Computed values

Task: estimate the BSE on r2SCAN result for SiS2F12 [R-3].
Answer: X-ray linear dichroism (XLD) at the sulfur K edge 2.20 Mb and BSE core-exciton binding energy of the first S K-edge peak 7.2 eV